Compound & Space group & Case & Method & Closest scandium–nitrogen distance, charge state +1 [Å] & Displacement of Sc from the lattice site in charge state +1 [Å] & Closest scandium–nitrogen distance, charge state 0 [Å] & Displacement of Sc from the lattice site in charge state 0 [Å] \\
\hline
GaAl7N8 & Cm & Sc on Ga's site, an ordered alloy & r²SCAN & 2.02 & 0.11 & 2.05 & 0.05 \\